When cesium hexachlorotantalate(V) in P312, trigonal is calculated with DFT (r2SCAN), the density ρ is 2.89 g/cc, the E_compound − E_competing phases is 57 meV per atom and the E_coh per atom is 3.86 eV per atom.
We ran DFT (r2SCAN) on CsZn₄Sb₃ in P4/mmm, tetragonal and found that its density ρ is 5.63 g/cc, its E_compound − E_competing phases is -2 meV per atom, its E_coh per atom is 2.02 eV per atom and its total density of states (TDOS) at E_F is 0.13 per eV per atom.
We ran r2SCAN+rVV10 on scheelite-type PbWO4 in I41/a and found that its density ρ is 8.50 g/cc, its E_compound − E_competing phases is -74 meV per atom and its E_coh per atom is 5.90 eV per atom. Experimentally, PbWO4 (I41/a) has a density of 8.23 g/cm³ (scheelite, single crystal, X-ray density, X-ray diffraction).
When Mn(OH)₃·H₂O in Pc, monoclinic is calculated with r2SCAN+rVV10, the density ρ is 2.94 g/cc, the E_compound − E_competing phases is 43 meV per atom and the E_coh per atom is 3.95 eV per atom.
We ran DFT (r2SCAN) on IrSi in P213 and found that its density ρ is 13.81 g/cc, its E_compound − E_competing phases is 131 meV per atom, its E_coh per atom is 6.50 eV per atom and its total density of states (TDOS) at E_F is 0.07 per eV per atom. In the lab, IrSi (Pnma) shows a density of 13.1 g/cm³.
We ran DFT-PBE on LiLaAl₂B₆ in I4/mmm, tetragonal and found that its density ρ is 3.50 g/cc, its E_compound − E_competing phases is 107 meV per atom, its E_coh per atom is 5.34 eV per atom and its total density of states (TDOS) at E_F is 0.23 per eV per atom.
We ran DFT (r2SCAN) on Li4RuO4 in C2/m and found that its density ρ is 3.47 g/cc, its E_compound − E_competing phases is 4 meV per atom and its E_coh per atom is 4.47 eV per atom.
We ran DFT-PBE on Cs₂PbCdF₆ in Fm3̄m, cubic and found that its density ρ is 5.50 g/cc, its E_compound − E_competing phases is -2 meV per atom and its E_coh per atom is 3.69 eV per atom.
When B₇O₉F₃ in P1, triclinic is calculated with r2SCAN+rVV10, the density ρ is 2.10 g/cc, the E_compound − E_competing phases is 31 meV per atom and the E_coh per atom is 6.45 eV per atom.
When Sr₂Cu₃Fe₃O₈ in P3̄, trigonal is calculated with DFT (r2SCAN), the density ρ is 4.22 g/cc, the E_compound − E_competing phases is 169 meV per atom and the E_coh per atom is 4.83 eV per atom.
We ran r2SCAN+U on Li3Ni2NbO6 in C2/m and found that its density ρ is 5.00 g/cc and its E_compound − E_competing phases is 20 meV per atom.
When Ag(NH₃)Br in P2₁/m, monoclinic is calculated with r2SCAN+rVV10, the density ρ is 4.24 g/cc, the E_compound − E_competing phases is 64 meV per atom and the E_coh per atom is 3.17 eV per atom.
We ran DFT-PBE on Cr2SnO6 in P42/mnm and found that its density ρ is 5.55 g/cc, its E_compound − E_competing phases is 71 meV per atom, its E_coh per atom is 5.09 eV per atom and its total density of states (TDOS) at E_F is 0.15 per eV per atom.
When Sr₂PCl in R3̄m, rhombohedral is calculated with DFT (r2SCAN), the density ρ is 3.34 g/cc, the E_compound − E_competing phases is -35 meV per atom and the E_coh per atom is 4.02 eV per atom.
When V3Co2P in Fd-3m is calculated with DFT (r2SCAN), the density ρ is 7.01 g/cc, the E_compound − E_competing phases is 143 meV per atom, the E_coh per atom is 4.84 eV per atom and the total density of states (TDOS) at E_F is 0.51 per eV per atom.
When Cs₃NiO₂(O₂)₂ in C2/c, monoclinic is calculated with r2SCAN+U, the density ρ is 4.04 g/cc and the E_compound − E_competing phases is 33 meV per atom.
We ran DFT (r2SCAN) on La2ScGe2 in P4/mbm and found that its density ρ is 5.92 g/cc, its E_compound − E_competing phases is 61 meV per atom, its E_coh per atom is 4.81 eV per atom and its total density of states (TDOS) at E_F is 0.53 per eV per atom.
When vanadia in Fdd2, orthorhombic is calculated with DFT (r2SCAN), the density ρ is 2.37 g/cc and the E_coh per atom is 5.79 eV per atom. Measurements on V2O5 (Pmmn) find a density of 3.357 g/cm³ and a cohesive energy of 5.6292 eV per atom (0 K).
We ran DFT (r2SCAN) on Ba₂CdO₃ in Pnma, orthorhombic and found that its density ρ is 6.65 g/cc and its E_coh per atom is 4.57 eV per atom.
We ran DFT-PBE on antimony(III) oxide fluoride in P2/c, monoclinic and found that its density ρ is 4.77 g/cc and its E_coh per atom is 4.02 eV per atom.
When SrCa₂MoO₆ in R3, rhombohedral (NSP calculation) is calculated with DFT (r2SCAN), the density ρ is 4.22 g/cc and the E_coh per atom is 5.72 eV per atom.
When Mn3CrF10 in P-1 is calculated with DFT-PBE, the density ρ is 3.54 g/cc, the E_compound − E_competing phases is -7 meV per atom and the E_coh per atom is 4.42 eV per atom.
When LiTbNiSb₂ in P4/nmm, tetragonal is calculated with DFT (r2SCAN), the density ρ is 7.34 g/cc, the E_compound − E_competing phases is 119 meV per atom and the total density of states (TDOS) at E_F is 0.24 per eV per atom.
When Li2AgSn in F-43m is calculated with DFT-PBE, the density ρ is 5.58 g/cc, the E_compound − E_competing phases is -53 meV per atom, the E_coh per atom is 2.60 eV per atom and the total density of states (TDOS) at E_F is 0.27 per eV per atom.
We ran DFT (r2SCAN) on La₂RhIn₈ in P4/mmm, tetragonal (NSP calculation) and found that its density ρ is 7.78 g/cc, its E_coh per atom is 3.54 eV per atom and its total density of states (TDOS) at E_F is 0.39 per eV per atom.
We ran DFT (r2SCAN) on skutterudite LaOs₄P₁₂ and found that its density ρ is 7.91 g/cc, its E_compound − E_competing phases is -10 meV per atom, its E_coh per atom is 5.24 eV per atom and its total density of states (TDOS) at E_F is 0.30 per eV per atom.
We ran DFT-PBE on CoBrCl in Pmm2 and found that its density ρ is 3.15 g/cc, its E_compound − E_competing phases is -13 meV per atom and its E_coh per atom is 3.10 eV per atom.
We ran r2SCAN+rVV10 on ordered ZrBr₁.₅Cl₀.₅ in P6̄m2, hexagonal and found that its density ρ is 5.27 g/cc, its E_compound − E_competing phases is 7 meV per atom and its E_coh per atom is 4.59 eV per atom.
When LiY₃Zn₂Bi₄ in P6₃/mmc, hexagonal is calculated with DFT (r2SCAN), the density ρ is 7.61 g/cc, the E_coh per atom is 3.31 eV per atom and the total density of states (TDOS) at E_F is 0.127 per eV per atom.
We ran DFT-PBE on MgTi₂B₆ in P6/mmm, hexagonal and found that its density ρ is 3.82 g/cc, its E_coh per atom is 6.25 eV per atom and its total density of states (TDOS) at E_F is 0.10 per eV per atom.
When BaAgSb2 in I4/mmm is calculated with DFT (r2SCAN), the density ρ is 6.52 g/cc, the E_coh per atom is 3.11 eV per atom and the total density of states (TDOS) at E_F is 0.731 per eV per atom.
When NiRh2O4 in Imma is calculated with r2SCAN+U, the density ρ is 7.09 g/cc.